Calculated properties

## Cs2SeF2Br2Cl2 (Fmmm)
LDA results
mean electron effective mass: 0.47 m_e

## ScBiSe3 (P2_1/m, #11)
PBEsol results
mean electron effective mass: 0.54 m_e

## Pb2LaNbO6 (I4/m, #87)
r2SCAN+rVV10 results
mean electron effective mass: 0.35 m_e

## InGaAl3P5 (R3m, #160)
r2SCAN+rVV10 results
mean electron effective mass: 0.35 m_e

## Al2CO (aluminum monoxycarbide) (R-3m, #166)
LDA results
mean electron effective mass: 0.29 m_e

## BaSe3 (Cmcm)
HLE16 results
mean electron effective mass: 0.62 m_e

## BaSrGa4O8 (F-43m)
r2SCAN+D4 results
mean electron effective mass: 0.30 m_e

## Y4Ge2Br3Cl (Cm, #8)
HSE06+D3(BJ) results
remark: doubtful
mean electron effective mass: 0.27 m_e